GGA-PBEsol predicts that the neutral cadmium self-interstitial in CdTe [P3m1, No. 156] (supercell size: 36 atoms) has a maximum host-atom displacement of 0.131 Å.

GGA-PBEsol gives a neutral Al interstitial in Zr4Al2CN [P-3m1] (32-atom cell) a maximum host-atom displacement of 1.807 Å.

GGA-PBEsol predicts that the neutral phosphorus self-interstitial in Cd₂PI [P3m1, No. 156] (supercell size: 36 atoms) has a maximum host-atom displacement of 1.958 Å.

rev-vdW-DF2 predicts that the neutral tellurium self-interstitial in WMoTe₄ [P6̄m2, No. 187] ((0001)-oriented, in-plane biaxial strain of -1.5%, supercell size 24 atoms) has a maximum host-atom displacement of 0.434 Å.